Calculated properties

| Compound | System | Functional | Remark | Result |
|---|---|---|---|---|
| HfO2 in the polar orthorhombic Pca2₁ phase with Sr on 6.25% of the cation sublattice, layered by filling adjacent cation planes ⊥ b in turn, and charge-compensating vacancies on 3.12% of O sites | Hf30Sr2O62 supercell, zero stress | r2SCAN+rVV10 | - | mean Bader charge of Sr 1.59 e; mean Bader charge of Hf 2.72 e; mean Bader charge of O -1.37 e |
| the reaction Mo((CH3)3CN)2(N(CH3)2)2* → Mo((CH3)3CN)2(CH3NCH2)(N(CH3)2)* + H* on Si-terminated Mo3Si(110) | - | harmonic transition-state theory on rev-vdW-DF2 | this method missed its lab check on barriers | log10 of the forward rate constant in s⁻¹ (200 °C) 5.9; log10 of the forward rate constant in s⁻¹ (300 °C) 7.2; log10 of the forward rate constant in s⁻¹ (400 °C) 8.1; log10 of the backward rate constant in s⁻¹ (300 °C, per site at unit coverages) 8.8; log10 of the reaction probability per collision from the gas (300 °C) 0.0 |
| bare copper(111) | RuO4 adsorbed on a full inhibitor layer of benzotriazole (bound by benzotriazole → C6H4N3* + ½ H2; 4.7 per nm²), less one molecule per cell,, supercell area of 1.48 nm² | transition-state theory on r2SCAN+rVV10 | not checked against measurements; it binds more strongly between the inhibitors; the adsorbed precursor is ionized, so this holds only at about one per cell; with estimated vibrations | Arrhenius activation energy of molecular desorption (250 °C) 0.66 eV; log10 of the prefactor of molecular desorption in s⁻¹ (250 °C) 15.4; log10 of the rate constant of molecular desorption in s⁻¹ (150 °C) 7.5; log10 of the rate constant of molecular desorption in s⁻¹ (250 °C) 9.0; log10 of the rate constant of molecular desorption in s⁻¹ (350 °C) 10.0 |
| the reaction CH3OH* → CH3O* + H* on Ru(0001) precovered with 1.3 (EtCp) per nm² | 1.59 nm² cell | RPBE//rev-vdW-DF2 | - | activation barrier from the adsorbed reactant 0.86 eV; reverse activation barrier from the separately adsorbed products 0.91 eV |
| an adlayer of SiH3 on Ni-terminated δ-Ni2Si(100) (axes b < a < c) | 1.05 nm² cell | optB88-vdW//rev-vdW-DF2 | not checked against measurements; at best metastable in rev-vdW-DF2 | mean formation energy per adsorbate (6.7 per nm², against SiH4(g) and H2(g)) -0.82 eV |
| gas-phase dissociation MgCl(NMe2) → Mg(NMe2) + Cl | - | PBE0-D3(BJ)//ωB97X-D3(BJ) | not checked against measurements | bond dissociation energy at 0 K 4.68 eV |
| amorphous InGaZnO4 generated with a cooling rate of 3 K/ps | O atom (of a hydroxyl; neighbours Zn at 2.05 Å (which has 5 O), Zn at 2.08 Å (5 O), In at 2.34 Å (5 O); H at 0.973 Å; 0.97 Å from the defect) at interstitial H (charge +1; as a hydroxyl; nearest metals Zn at 2.5 Å, Zn at 2.6 Å, In at 2.7 Å, Zn at 2.9 Å and Zn at 3.0 Å) | LAK on r2SCAN geometries | such values missed their lab check; a learned potential made the glass | quadrupole coupling C_Q of ¹⁷O -6.81 MHz; field-gradient asymmetry η 0.48 |
| gas-phase EI fragmentation pathway SiFCl2I + e⁻ → SiCl2I + F⁺ + 2e⁻ | - | PBE0-D3(BJ)//ωB97X-D3(BJ) | not checked against measurements | thermochemical threshold energy at 0 K 23.60 eV |